First-principles data

barium monosilicide (BaSi) (space group Pnma)
functional: r2SCAN
plasma frequency: 1.54 eV
vF,rms: 3.98 ×10⁵ m/s
product of electrical resistivity ρ and carrier mean free path λ: 87.0 ×10⁻¹⁶ Ω m²
minimum plasma frequency: 1.08 eV
largest principal plasma frequency: 2.07 eV
ρλ product along the best axis: 55.3 ×10⁻¹⁶ Ω m²